First-principles data

unsupported 6-cation-layer (001) slab cleaved from ferroelectric o-Hf0.5Zr0.5O2 (Pca21), polar axis along c, alternating Hf/Zr layers, uptake of 1 HF per 26 Å² on each face, face polarity labels taken from the as-cut slab by r2SCAN+rVV10 (remark: not checked against measurements; the film left that phase as it relaxed, and what it became depends on the search) => average M–(μ_2-OH) bond length at the P− surface 2.10 Å, average QTAIM charge of OH with 2 cation neighbors at the surface with negative polarization charge -0.64 e
unsupported 6-cation-layer (001) slab cleaved from ferroelectric o-HfO2 (Pca21), in-plane lattice biaxially strained by +1.5%, c is the polar axis, negative face decorated with H⁺ and positive face with OH⁻, each at 1 per 27 Å² by r2SCAN+rVV10 (remark: not checked against measurements) => average M–(μ_2-OH) bond length at the P− surface 2.18 Å, average QTAIM charge of OH with 2 cation neighbors at the surface with negative polarization charge -0.67 e
unsupported 5-cation-layer (111) slab cleaved from ferroelectric o-ZrO2 (Pca21), P ∥ c, 4 H2O(ads) per face, 46 Å² cell by r2SCAN+rVV10 (remark: not checked against measurements) => average M–(μ_2-OH) bond length at the P+ surface 2.22 Å, average Bader charge q_B of OH bridging 2 cations on the positively polarised face -0.71 e, average M–(μ_3-OH) bond length at the P+ surface 2.31 Å, average Bader charge q_B of OH bridging 3 cations on the positively polarised face -0.71 e, mean M–(μ_1-H2O) distance on the P+ side 2.40 Å, Bader charge averaged over H2O species bonded to 1 cation at the surface with positive bound charge -0.02 e